Computed values

Within HSE, the nickel boride Ni2B (I4/mcm, no. 140) (-2.4% strain applied along the [001] axis) is found to have a calculated band gap Eg of 0.00 eV. When unstrained Ni2B (I4/mcm) is measured, the band gap is 0 eV (metallic, no gap).